Calculated properties

Calculations on substitutional lead on the gallium site (Pb_Ga) in trigonal AsGaInSb [P3m1, trigonal] (1 in 9) with PBEsol yield a lattice parameter a of 4.336 Å, a c-axis lattice parameter of 7.153 Å, a mean dopant–neighbour distance over the 4 closest atoms of 2.883 Å and a change in cell volume per atom of 2.027 %. Calculations on Zn substituting for Ga in GaAlSb2 [P-4m2] (1 in 8) with LDA yield a lattice parameter a of 4.304 Å, a c-axis lattice parameter of 6.089 Å, a mean dopant–neighbour distance over the 4 closest atoms of 2.586 Å and a change in cell volume per atom of -0.394 %.